Rb3K2AuSb2 (R-3m)
functional: PET-OMAD-S (machine-learned potential)
ΔEf: -0.45 eV/atom

Pt6GeSi2 (Fmmm), +1.6% biaxial strain in the (001) plane, other dimensions held
functional: r2SCAN
theoretical Eg: 0.00 eV

Fe2CoPdNi4 (P4/mmm)
functional: r2SCAN
remark: without LO-TO splitting
highest-frequency Γ mode without LO–TO splitting: 270 cm⁻¹

InGa6As7 (R3m), -2.4% biaxial strain in the (0001) plane, other dimensions held
functional: HSE06
mean nearest-neighbour (NN) spacing: 2.434 Å
smallest first-neighbour distance of arsenic: 2.422 Å
longest As–neighbour distance in the first coordination sphere: 2.605 Å

Co2PdSi2 (P4/mbm), +1.2% biaxial strain in the (100) plane
functional: PBEsol
volume: 11.6 Å³/atom

Ga4TeSe3 (R3m)
functional: B1WC
theoretical Eg: 1.64 eV

FeNb2TeS5 (Cm)
functional: optB88-vdW
theoretical Eg: 0.00 eV

Sr2TeI2 (R-3m)
functional: HSE06+D3
unit-cell parameter a: 4.753 Å
cell parameter along the c axis: 32.90 Å
calculated density: 4.308 g/cc
mean nearest-neighbour (NN) spacing: 3.292 Å